* Lu8Te (P-62m, hexagonal): DFT-r2SCAN electronic DOS in a window of about ±0.4 eV centered on the Fermi energy 0.892 states/eV per atom
* Ti2CN (Pmmn), neutral N-on-C antisite, 32-atom cell: DFT-PBEsol electronic DOS in a window of about ±0.4 eV centered on the Fermi energy 0.305 states/eV per atom